Simulation summary

Ta₂Ru₃IrAl₂ (space group #99) | PBEsol | heat of formation: -0.64 eV/atom
H₄SnNBr₃ (space group #146) | GAM | heat of formation: -0.70 eV/atom
MgPt₃O₈ (space group #166) | rVV10 | heat of formation: -0.89 eV/atom
Nb₃ZnPt₄ (space group #139) | r²SCAN+SOC | heat of formation: -0.55 eV/atom
KCuAl₂Se₄ (space group #82) | PET-MAD-S 1.6+D3(BJ) (machine-learned potential) | heat of formation: -0.89 eV/atom
PdCuGa₂ (space group #225) | rSCAN | heat of formation: -0.30 eV/atom
ZrMoSe₃Te (space group #156) | LDA | heat of formation: -0.76 eV/atom
Pd₅Ge (space group #12) | LDA (remark: doubtful: it includes the strain energy of another functional's geometry) | heat of formation: -0.26 eV/atom